We ran HSE06 on r²SCAN geometries on a Ga atom (bonded to 4 O; 3.27 Å from the defect) at an O vacancy holding two H (charge 0; as two H on metals; the missing O was bonded to 1 In, 1 Ga and 1 Zn; nearest metals Ga at 1.8 Å, Zn at 2.2 Å, In at 2.3 Å, Zn at 2.8 Å and Ga at 3.6 Å) in InGaZnO$_4$ in the amorphous phase (remark: such values missed their lab check; a learned potential made the glass; includes a lasting rearrangement of the glass) and found that its ⁷¹Ga NMR quadrupolar coupling parameter C_Q is -5.8 MHz.